Calculated properties

In-Ga-Zn oxide (amorphous, 5:1:6 metal atomic ratio), In atom (with a share of the trapped electrons; neighbours O at 2.14, 2.15 and 2.20 Å; nearest metal Ga at 2.77 Å; 1.7 Å from the defect) at an O vacancy holding one H (charge -1; as H on metal; the missing O was bonded to 2 In and 1 Ga; nearest metals Ga at 1.6 Å, In at 1.7 Å, In at 2.4 Å, Zn at 3.3 Å and Zn at 3.7 Å) by r²SCAN (remark: not checked against measurements; a learned potential made the glass; it may ionize in a larger cell; metals trap two of the electrons, and in HSE06 such forms are almost never as stable as charge +1; without the cell's charged background, about 0.2 eV higher per unit of positive charge; with the core hole its sign may differ) → initial-state In 1s binding-energy shift (relative to its element's mean in the defect-free film) 0.25 eV, initial-state In 1s binding-energy shift (relative to the same atom without the defect) -0.09 eV